DFT results

## Al3 Bi2 Ga1 Sb2 (space group Fmm2), [010] axis strained uniaxially by -3%
hybrid DFT (HSE06) results
lowest optical phonon at the zone centre (negative if imaginary): 53.24 cm⁻¹

## As1 Ga5 P1 Sb3 (space group R3m)
AM05 results
volume: 26 Å³/atom

## Nb5VMo2 (space group C2), -4.5% uniaxial strain along [100]
DFT (r2SCAN) results
lowest optical phonon at the zone centre (negative if imaginary): 150.7 cm⁻¹

## ScInAl2N4 (space group C2/m), -0.8% biaxial strain in the (100) plane
PET-OMat-S (machine-learned potential) results
volume: 10 Å³/atom

## Ca1 Li2 Sb2 Zn1 (space group P-4m2)
DFT-PBEsol results
bulk modulus: 37 GPa

## Ag1 C1 N1 S1 (space group R3m), [1-100] axis strained uniaxially by +1.5%
MACE-MPA-0 (machine-learned potential) results
energy relative to the unstrained cell: -0.718 meV/atom
uniaxial stress, positive in tension: -0.078 GPa

## Ag1 In2 Zn1 Zr2 (space group P-6m2)
DFT (r2SCAN) results
density: 8.085 g/cm³
mean distance to the nearest neighbour: 2.833 Å
mean distance from Ag to its 11 nearest neighbours: 3.023 Å
mean distance from Zn to its 11 nearest neighbours: 3.021 Å

## Ir3 Mn1 (space group P2/m)
DFT (r2SCAN) results
mean distance from the Mn site to its 12 nearest neighbours: 2.710 Å

## Hg1 S2 Sn1 (space group P4/mmm)
rev-vdW-DF2 results
volume: 23 Å³/atom

## Hg1 S2 Se2 Zn3 (space group Amm2)
DFT-PBEsol results
formation energy: -0.6 eV/atom

## Si8 Ta1 W3 (space group Pmmm)
AM05 results
volume: 14 Å³/atom

## Ba1 La1 O1 (space group P4/nmm)
HSE12s results
bulk modulus: 22 GPa

## hexagonal MoP, [1-100] axis strained uniaxially by +0.8%
r2SCAN+SOC results
density of states within about 0.2 eV of the Fermi level: 0.384 states/eV per atom
mean Fermi velocity: 6.238 10⁵ m/s
energy relative to the unstrained cell: 0.821 meV/atom
uniaxial stress, positive in tension: 2.364 GPa

## Al2 Rh1 Ti1 (space group P-6m2)
DFT (LDA) results
volume: 15 Å³/atom

## Sr3InO (space group Pm-3m), -2% biaxial strain in the (001) plane
BEEF-vdW results
density of states within about 0.2 eV of the Fermi level: 0.852 states/eV per atom
mean in-plane stress, positive in tension: -0.942 GPa

## HgZn4S5 (space group I-4), +0.8% biaxial strain in the (001) plane
DFT (r2SCAN) results
lowest optical phonon at the zone centre (negative if imaginary): 55.56 cm⁻¹
mean electronic relative permittivity: 5.970
long-wavelength refractive index (mean over directions): 2.443